{"compound": "ScY2AlN4", "space_group": "P2/m", "method": "PET-OMAD-S (machine-learned potential)", "volume per atom [Å³ per atom]": 12.1}
{"compound": "Hf2GeS4Se2", "space_group": "Cm", "method": "r²SCAN+D3(BJ)", "crystallographic density Dx [g/cm^3]": 5.666, "mean distance to the closest neighbouring atom [Å]": 2.407, "lattice parameter a [Å]": 6.392, "lattice parameter b [Å]": 10.82, "c lattice constant [Å]": 6.067, "angle between the a and c axes of the conventional cell [degrees]": 90.79}
{"compound": "Sn2ZrS2Se4", "space_group": "C2/m", "method": "rVV10", "bulk modulus K [GPa]": 33}
{"compound": "Al3P2As", "space_group": "P3m1", "system": "2 GPa", "method": "HSE06", "calculated direct band gap [eV]": 3.302}
{"compound": "VAu", "space_group": "P4/nmm", "system": "on the lattice of TiAu", "method": "HISS", "remark": "doubtful: the cell isn't fully relaxed", "density of states N(E) averaged over approximately EF ± 0.2 eV [states/eV per atom]": 0.338, "spin polarization around the Fermi energy [%]": 35.31, "maximum site-projected spin moment [Bohr magnetons]": 2.440}
{"compound": "ScYNaKSe4", "space_group": "P2/m", "method": "rev-vdW-DF2", "formation energy [eV per atom]": -1.72}
{"compound": "intermetallic LaYAuPd", "space_group": "F-43m", "method": "r2SCAN", "formation energy [eV per atom]": -0.82}
{"compound": "GaNbO4 (gallium niobium oxide)", "space_group": "I-4", "system": "uniaxial strain ε = +2% along [110]", "method": "PBEsol", "remark": "without LO-TO splitting", "highest optical phonon frequency at Γ [cm^-1]": 1009}
{"compound": "Tl2SeI4", "space_group": "I4/mmm", "method": "optB88-vdW", "formation energy [eV per atom]": -0.66}
{"compound": "Sr2SbBr", "space_group": "I4_1/amd", "method": "LDA", "elastic modulus C33 [GPa]": 53.82, "elastic modulus C44 [GPa]": 12.67, "Voigt-Reuss-Hill Poisson ratio ν_VRH": 0.245, "longitudinal sound velocity vl (polycrystalline) [km s⁻¹]": 3.511, "isotropic aggregate VS [km s⁻¹]": 2.040, "Debye temperature from elastic constants [K]": 209.7}
{"compound": "intermetallic Y3Ir2Zn", "space_group": "P4/mmm", "method": "r2SCAN", "ρ × λ (directional average) [10⁻¹⁶ Ω m²]": 12.69, "product of resistivity and electron mean free path in the ab plane [10⁻¹⁶ Ω m²]": 10.39, "c-axis resistivity–mean free path product [10⁻¹⁶ Ω m²]": 22.80}
{"compound": "L21 SnCo2Sc", "method": "PBEsol+SOC", "net magnetic moment μ [μB per atom]": 0.26, "measured": "saturation moment per atom 0.255 μB (at 4.2 or 5 K)"}